First-principles data

When cubic FeF3 (Pm-3m) is calculated with r²SCAN+U and HSE06, the high-frequency dielectric constant ε_∞ is 2.45, the ionic contribution to the dielectric constant is 5.51, the n is 1.57, the birefringence magnitude is 0.000, the normal-incidence reflectivity from ε_∞ is 0.049 and the electronic polarizability α_e is 4.46 Å³ per formula unit. In the lab, FeF3 (rhombohedral, R-3c) shows a refractive index of 1.54 (single crystal, at 525 nm). We ran r²SCAN and r²SCAN+rVV10 on C18H16N14O2Zn (P-1) and found that its high-frequency dielectric constant ε_∞ is 3.16, its ionic contribution to the dielectric constant is 1.06, its n is 1.78, its birefringence magnitude is 0.528, its normal-incidence reflectivity from ε_∞ is 0.078 and its electronic polarizability α_e is 46.6 Å³ per formula unit. We ran r2SCAN meta-GGA on YBiO3 (C2/c) and found that its high-frequency dielectric constant ε_∞ is 4.42, its ionic contribution to the dielectric constant is 18.4, its n is 2.10, its birefringence magnitude is 0.104, its normal-incidence reflectivity from ε_∞ is 0.126 and its electronic polarizability α_e is 10.4 Å³ per formula unit. When FeAsTe (P21/c) is calculated with r2SCAN meta-GGA, the high-frequency dielectric constant ε_∞ is 21.4, the ionic contribution to the dielectric constant is 9.33, the n is 4.62, the birefringence magnitude is 0.340, the normal-incidence reflectivity from ε_∞ is 0.415 and the electronic polarizability α_e is 11.2 Å³ per formula unit. When Ag(AsF6)2 (P-1) is calculated with r²SCAN+rVV10 and HSE06, the high-frequency dielectric constant ε_∞ is 2.27, the ionic contribution to the dielectric constant is 2.28, the n is 1.51, the birefringence magnitude is 0.116, the normal-incidence reflectivity from ε_∞ is 0.041 and the electronic polarizability α_e is 13.5 Å³ per formula unit. When Sr2ScTaO6 (C2/m) is calculated with HSE06 hybrid DFT, the high-frequency dielectric constant ε_∞ is 4.04, the n is 2.01, the birefringence magnitude is 0.012, the normal-incidence reflectivity from ε_∞ is 0.112 and the electronic polarizability α_e is 15.7 Å³ per formula unit. When CsErS2 (P63/mmc) is calculated with HSE06 hybrid DFT, the high-frequency dielectric constant ε_∞ is 4.54, the n is 2.13, the birefringence magnitude is 0.093, the normal-incidence reflectivity from ε_∞ is 0.130 and the electronic polarizability α_e is 14.4 Å³ per formula unit. When KMnBr3 (Pnma) is calculated with HSE06 hybrid DFT, the high-frequency dielectric constant ε_∞ is 3.32, the n is 1.82, the birefringence magnitude is 0.049, the normal-incidence reflectivity from ε_∞ is 0.085 and the electronic polarizability α_e is 14.6 Å³ per formula unit. We ran HSE06 hybrid DFT on KSb2 (C2/m) and found that its high-frequency dielectric constant ε_∞ is 12.5, its n is 3.54, its birefringence magnitude is 1.699, its normal-incidence reflectivity from ε_∞ is 0.313 and its electronic polarizability α_e is 19.9 Å³ per formula unit. When ScAlN2 (Pmc2_1) is calculated with r2SCAN meta-GGA, the high-frequency dielectric constant ε_∞ is 5.37, the ionic contribution to the dielectric constant is 6.52, the n is 2.32, the birefringence magnitude is 0.081, the normal-incidence reflectivity from ε_∞ is 0.158 and the electronic polarizability α_e is 6.88 Å³ per formula unit. When AgBi2VO6 (R3) is calculated with r2SCAN meta-GGA, the high-frequency dielectric constant ε_∞ is 7.12, the ionic contribution to the dielectric constant is 26.3, the n is 2.67, the birefringence magnitude is 0.373, the normal-incidence reflectivity from ε_∞ is 0.207 and the electronic polarizability α_e is 22.4 Å³ per formula unit. We ran HSE06 hybrid DFT on Cu2MoTe4 (I-42m) and found that its high-frequency dielectric constant ε_∞ is 10.8, its n is 3.29, its birefringence magnitude is 0.209, its normal-incidence reflectivity from ε_∞ is 0.285 and its electronic polarizability α_e is 35.3 Å³ per formula unit.